DFT results

Calculations on the aqueous cleavage of the Si-O bond of Si-OH at a corner of the cage Si4O6, whose other corners bear H (a cluster model of SiO2) by F⁻ (3 further explicit waters, etchant at 1 mol/L, associative path) with ωB97M-V/C-PCM//B3LYP-D4 (remark: this method missed its lab check) yield a Gibbs free energy of the intermediate (adduct) relative to the separated reactants at 25 °C of -4.1 kJ mol⁻¹, a free-energy change from the separated reactants to the second transition state (Si–O bond scission accompanied by hydrogen transfer) at 25 °C of 107.9 kJ mol⁻¹ and a relative Gibbs energy of the post-reaction complex (25 °C, separated reactants as zero) of 107.0 kJ mol⁻¹. Calculations on the aqueous cleavage of the Si-O bond of Si(OH)2-O in the ring Si(OH)2O(Si(OH)2O) (a cluster model of strained SiO2) by HF with H3O⁺ (associative mechanism, 3 additional explicit waters, preformed etchant complex at 1 mol/L) with LC-ωPBE-D3(BJ)/SMD//B3LYP-D4 (remark: this method missed its lab check) yield a Gibbs free energy of the intermediate (adduct) relative to the separated reactants at 25 °C of -7.5 kJ mol⁻¹. Calculations on the aqueous cleavage of the Si-O bond of Si(OH)3-OAl(OH)3⁻ (a cluster model of a silicate of Al) by acid hydrolysis with H3O⁺ (3 further explicit waters, etchant at 1 mol/L, associative path) with LC-ωPBE-D3(BJ)/SMD//B3LYP-D4 (remark: this method missed its lab check; includes the metal's uptake of water; the metal may hold too few waters; forms with a further bridge, which can be much lower, were left out) yield a Gibbs free energy of the intermediate (adduct) relative to the separated reactants at 25 °C of 51.0 kJ mol⁻¹, a ΔG(TS2, Si–O cleavage + 2 H transfers) vs. separated reactants at 25 °C of 62.2 kJ mol⁻¹ and a relative Gibbs energy of the post-reaction complex (25 °C, separated reactants as zero) of 4.8 kJ mol⁻¹. Calculations on the wet chemical oxidation of the In-As bond in InAs (cluster model In(OH)2(H2O)-AsH2) by aqueous H2O2 (stepwise oxidation mechanism, 3 additional explicit waters, etchant concentration 1 mol/L) with r2SCAN-D4/SMD//B3LYP-D4 (remark: this method missed its lab check; includes the metal's uptake of water; the metal may hold too few waters) yield a Gibbs energy of the intermediate relative to the separated reactants (with the bond whole and no new group other than water on the metal after the oxidant has split, 25 °C) of -272.0 kJ/mol and a ΔG_TS2 relative to the free reactants (In-As breaking, T = 25 °C) of -267.0 kJ mol⁻¹. With ωB97M-V/SMD//B3LYP-D4, we obtain for the wet chemical oxidation of the Ga-As bond in GaAs (cluster model GaCl2(H2O)-AsH2) by aqueous Br2 (stepwise oxidation mechanism, 3 additional explicit waters, etchant concentration 1 mol/L) (remark: this method missed its lab check; includes the metal's uptake of water; the metal may hold too few waters) a Gibbs energy of the intermediate relative to the separated reactants (with the bond whole and no new group other than water on the metal after the oxidant has split, 25 °C) of -158.9 kJ/mol. With PBE0-D3(BJ)/SMD//B3LYP-D4, we obtain for Si-Si scission by HF(aq) (Si model cluster: SiH2(SiH3)-SiH3) (associative path, 1 extra explicit water, 1 M etchant) (remark: this method missed its lab check; a structure keeps a stray imaginary mode) a Gibbs free energy of the intermediate (adduct) relative to the separated reactants at 25 °C of 138.5 kJ mol⁻¹. With ωB97M-V/SMD//B3LYP-D4, we obtain for the aqueous oxidation of the Si-H bond of Si(SiH3)2(OH)-H (a cluster model of silicon) by H2O2 (3 further explicit waters, etchant at 1 mol/L, multistep oxidation) (remark: this method missed its lab check) a Gibbs free energy of the intermediate (adduct) relative to the separated reactants at 25 °C of 76.2 kJ mol⁻¹ and a ΔG(TS2) vs. separated reactants (O–H formation, Si–H and O–O scission, H transfer, 25 °C) of 126.8 kJ mol⁻¹.